DFT results

Cs2Te2S (space group Pnma)
functional: r²SCAN+rVV10
pressure coefficient of the mean refractive index: 165.72 10⁻³ per GPa
stress-optical constant C$_{max}$: 541.9 per TPa
highest AO figure of merit for longitudinal acoustic waves: 4916.9 10⁻¹⁵ s³/kg
maximum Brillouin figure of merit n⁷p²/(ρv): 5770 10⁻⁹ m² s/kg

K2SnCl2F2 (space group Pnma)
functional: r²SCAN+rVV10
pressure coefficient of the mean refractive index: 25.34 10⁻³ per GPa
stress-optical constant C$_{max}$: 5.60 per TPa
highest AO figure of merit for longitudinal acoustic waves: 18.26 10⁻¹⁵ s³/kg
maximum Brillouin figure of merit n⁷p²/(ρv): 256.3 10⁻⁹ m² s/kg

InVO$_4$-III
functional: r²SCAN+rVV10
pressure coefficient of the mean refractive index: 4.50 10⁻³ per GPa
stress-optical constant C$_{max}$: 14.89 per TPa
highest AO figure of merit for longitudinal acoustic waves: 4.96 10⁻¹⁵ s³/kg
maximum Brillouin figure of merit n⁷p²/(ρv): 210 10⁻⁹ m² s/kg

TlBO$_2$ (space group P4$_1$, tetragonal)
functional: r²SCAN
pressure coefficient of the mean refractive index: 63.79 10⁻³ per GPa
stress-optical constant C$_{max}$: 24.25 per TPa
highest AO figure of merit for longitudinal acoustic waves: 155.23 10⁻¹⁵ s³/kg
maximum Brillouin figure of merit n⁷p²/(ρv): 1222 10⁻⁹ m² s/kg

Cd2PI (space group I-42d)
functional: r²SCAN+rVV10
pressure coefficient of the mean refractive index: 8.72 10⁻³ per GPa
stress-optical constant C$_{max}$: 72.1 per TPa
highest AO figure of merit for longitudinal acoustic waves: 14.62 10⁻¹⁵ s³/kg
maximum Brillouin figure of merit n⁷p²/(ρv): 325.4 10⁻⁹ m² s/kg

five-layer Aurivillius Sr$_2$Bi$_4$Ti$_5$O$_{18}$ (space group Aea2, orthorhombic)
functional: r²SCAN+rVV10
pressure coefficient of the mean refractive index: 8.25 10⁻³ per GPa
stress-optical constant C$_{max}$: 12.06 per TPa
highest AO figure of merit for longitudinal acoustic waves: 11.60 10⁻¹⁵ s³/kg
maximum Brillouin figure of merit n⁷p²/(ρv): 586 10⁻⁹ m² s/kg

HgSiN$_2$ (space group I$\bar{4}$2d, tetragonal)
functional: r²SCAN
pressure coefficient of the mean refractive index: -6.62 10⁻³ per GPa
stress-optical constant C$_{max}$: 6.43 per TPa
highest AO figure of merit for longitudinal acoustic waves: 9.85 10⁻¹⁵ s³/kg
maximum Brillouin figure of merit n⁷p²/(ρv): 456.1 10⁻⁹ m² s/kg

KBiO2 (space group C2/c)
functional: r²SCAN
pressure coefficient of the mean refractive index: 31.05 10⁻³ per GPa
stress-optical constant C$_{max}$: 39.84 per TPa
highest AO figure of merit for longitudinal acoustic waves: 65.88 10⁻¹⁵ s³/kg
maximum Brillouin figure of merit n⁷p²/(ρv): 645.9 10⁻⁹ m² s/kg

Cs4OAt2 (space group Pbam)
functional: r²SCAN+rVV10
pressure coefficient of the mean refractive index: 66.18 10⁻³ per GPa
stress-optical constant C$_{max}$: 37.69 per TPa
highest AO figure of merit for longitudinal acoustic waves: 123.10 10⁻¹⁵ s³/kg
maximum Brillouin figure of merit n⁷p²/(ρv): 486 10⁻⁹ m² s/kg

Si$_3$As$_4$O$_{12}$ (space group P1, triclinic)
functional: r²SCAN
pressure coefficient of the mean refractive index: 26.60 10⁻³ per GPa
stress-optical constant C$_{max}$: 15.37 per TPa
highest AO figure of merit for longitudinal acoustic waves: 30.22 10⁻¹⁵ s³/kg
maximum Brillouin figure of merit n⁷p²/(ρv): 368.3 10⁻⁹ m² s/kg

RbCuTeS$_3$ (space group P2$_1$3, cubic)
functional: r²SCAN+rVV10
pressure coefficient of the mean refractive index: 114.37 10⁻³ per GPa
stress-optical constant C$_{max}$: 106.8 per TPa
highest AO figure of merit for longitudinal acoustic waves: 359.59 10⁻¹⁵ s³/kg
maximum Brillouin figure of merit n⁷p²/(ρv): 4260.9 10⁻⁹ m² s/kg

CsCuTeS3 (space group P213)
functional: r²SCAN+rVV10
pressure coefficient of the mean refractive index: 91.04 10⁻³ per GPa
stress-optical constant C$_{max}$: 64.2 per TPa
highest AO figure of merit for longitudinal acoustic waves: 224.58 10⁻¹⁵ s³/kg
maximum Brillouin figure of merit n⁷p²/(ρv): 2867.9 10⁻⁹ m² s/kg

BaZrCl$_6$ (space group R$\bar{3}$, rhombohedral)
functional: r²SCAN+rVV10
pressure coefficient of the mean refractive index: 37.90 10⁻³ per GPa
highest AO figure of merit for longitudinal acoustic waves: 41.97 10⁻¹⁵ s³/kg
maximum Brillouin figure of merit n⁷p²/(ρv): 546 10⁻⁹ m² s/kg

tetragonal zircon BiVO$_4$ (space group I4$_1$/amd, tetragonal)
functional: r²SCAN+rVV10
pressure coefficient of the mean refractive index: 5.36 10⁻³ per GPa
stress-optical constant C$_{max}$: 42.33 per TPa
highest AO figure of merit for longitudinal acoustic waves: 9.03 10⁻¹⁵ s³/kg
maximum Brillouin figure of merit n⁷p²/(ρv): 448 10⁻⁹ m² s/kg

CdZn3B6O13 (space group R3m)
functional: r²SCAN
pressure coefficient of the mean refractive index: -0.40 10⁻³ per GPa
stress-optical constant C$_{max}$: 3.98 per TPa
highest AO figure of merit for longitudinal acoustic waves: 0.26 10⁻¹⁵ s³/kg
maximum Brillouin figure of merit n⁷p²/(ρv): 4.0 10⁻⁹ m² s/kg

LaAlN$_2$ (space group I$\bar{4}$2d, tetragonal)
functional: r²SCAN+rVV10
pressure coefficient of the mean refractive index: 2.00 10⁻³ per GPa
stress-optical constant C$_{max}$: 8.36 per TPa
highest AO figure of merit for longitudinal acoustic waves: 1.75 10⁻¹⁵ s³/kg
maximum Brillouin figure of merit n⁷p²/(ρv): 109 10⁻⁹ m² s/kg